Q: What does r2SCAN meta-GGA give for Si on Y's site next to a vacancy of O in cubic Y2O3 [Ia-3] (charge +3, on the Y site with 6 O at 2.25 to 2.33 Å) (remark: such values missed their lab check, which had only other elements)?
A: The initial-state ΔBE(Y 3d) vs. defect-free crystal (single atom at r = 2.8 Å from defect center) is 1.15 eV, the initial-state Y 3d BE shift vs. pristine bulk (one atom at 2.9 Å from the defect center, lower-valued of 2 distinct environments there) is 1.12 eV, the initial-state chemical shift of the yttrium 3d binding energy, referenced to the perfect lattice, for the atom with the higher value of 2 distinct kinds lying 2.9 Å from the centre of the defect is 1.29 eV and the initial-state ΔBE(Y 3d) vs. defect-free crystal (single atom at r = 4.6 Å from defect center) is 0.50 eV.